First-principles data

Q: What does PBEsol on HSE06 geometries give for the Li–vacancy complex (Li_Zn–V_Zn) in ZnO (zinc oxide) (charge -1, spin 1, about C1 symmetry, nucleus: Zn with 4 O at 1.95 to 1.97 Å, 1.97 Å from the atom with the most spin, the lower in isotropic coupling's size of 2 such)?
A: The quadrupole coupling eQVzz/h of ⁶⁷Zn is 3.62 MHz and the net spin on the atom (in its Voronoi cell) is 0.021 electrons.

Task: estimate the DFT-HSE06 result for a technetium atom occupying a gallium lattice site in InGaZnO₄ [P2/m, No. 10] (Ga and Zn ordered in rows, charge +1, spin 3/2, about Cs symmetry, nucleus: Zn with 4 O at 1.96 to 2.02 Å, 3.41 Å from the atom with the most spin, mean of 2 alike).
Answer: quadrupole coupling eQVzz/h of ⁶⁷Zn 9.98 MHz, field-gradient asymmetry η 0.76, net spin on the atom (in its Voronoi cell) 0.006 electrons, net s spin on the atom (in its PAW sphere) 0.003 electrons, net p spin on the atom (in its PAW sphere) 0.003 electrons and net d spin on the atom (in its PAW sphere) 0.002 electrons